DFT results

Calculations on Ba₂TaO₃(BO₃) [P2₁/m] with r²SCAN yield a heat of formation of -3.11 eV atom⁻¹.
Calculations on Cs₂NiSe₂ (cesium nickel selenide) [P1̄] with r²SCAN+rVV10 yield a heat of formation of -0.97 eV atom⁻¹.
Calculations on NaMoS₂ (sodium molybdenum sulfide) [P1̄] with r²SCAN yield a heat of formation of -1.07 eV atom⁻¹.
With r²SCAN, we obtain for Mn3FeSi6 [P2] a heat of formation of -0.11 eV atom⁻¹.
With r²SCAN, we obtain for SrTi₂SnO₆ (strontium titanium tin oxide) [R3m] a heat of formation of -2.94 eV atom⁻¹.
With r²SCAN+D4, we obtain for GeTe [R-3m] a heat of formation of -0.06 eV atom⁻¹. When GeTe (R3m) is measured, the formation enthalpy is -7.8 kcal/mol (298 K).
Calculations on Al6CrGeO11(OH)3 [P1] with r²SCAN+U yield a heat of formation of -2.68 eV atom⁻¹.
Calculations on NaCuCd₃S₄ (sodium copper cadmium sulfide) [R3m] with r²SCANh yield a heat of formation of -0.83 eV atom⁻¹.
Calculations on LiBF₄ [I4̄2m] with r²SCAN0 yield a heat of formation of -3.24 eV atom⁻¹. As measured, LiBF4 (P3121) has a formation enthalpy of -1838.4 kJ/mol (298 K).
With r²SCAN+rVV10, we obtain for Rb₂ReI₆ (rubidium rhenium iodide) [I4/m] a heat of formation of -0.83 eV atom⁻¹.
Calculations on CeCo₂B₂N [I4/mmm] with GGA-PBE yield a heat of formation of -0.77 eV atom⁻¹.
Calculations on Ca₂(CO₃)F₂ [Ama2] with GGA-PBE yield a heat of formation of -2.84 eV atom⁻¹.
With r²SCAN+U, we obtain for MgMnCl4 [Fdd2] a heat of formation of -1.87 eV atom⁻¹.
Calculations on Pt₂HfAl intermetallic [P6₃/mmc] with r²SCAN yield a heat of formation of -0.93 eV atom⁻¹.
Calculations on Mn₃(BO₃)₂ [R3c] with r²SCAN+U yield a heat of formation of -2.33 eV atom⁻¹.
With r²SCAN, we obtain for Ti₂O₃F [Amm2] a heat of formation of -3.35 eV atom⁻¹.